Simulation summary

HSE06-D3(BJ)//r2SCAN+rVV10 predicts that the reaction MoO2Cl2 → MoO2Cl* + Cl* at a full inhibitor layer of butanethiol (bound by BuSH + OH* → C4H9S* + H2O; 5.2 per nm²) on non-crystalline InGaZnO<sub>4</sub> with 6.9 surface OH groups per square nanometer (in-plane cell area 1.16 nm²) (remark: not checked against measurements; one patch of a glass that a learned potential made; the slab has a lower form) has a reaction energy to the adsorbed products, relative to the separated reactants of -0.10 eV. HSE06-D3(BJ)//r2SCAN+rVV10 gives the reaction O-H* + Ru(tmm)(CO)3 → O-Ru(CO)3(tmm·H)* (Ru(tmm)(CO)3 = tricarbonyl(trimethylenemethane)ruthenium) at a full inhibitor layer of CF3COOH (bound by CF3COOH + OH* → C2O2F3* + H2O; 3.4 per nm²) on amorphous SiO2 with 4.1 OH per nm² (1.45 nm² cell) (remark: not checked against measurements; a higher saddle may lie on the way; from a constrained structure, not a true saddle; one patch of a glass that a learned potential made; the slab has a lower form) an energy of the transition state with respect to the separated reactants of 1.64 eV, an E<sub>a</sub> from the adsorbed state of 2.16 eV and a ΔE‡ shift of the TS level by the inhibitor (inhibited − uninhibited, best site on each) of 1.52 eV.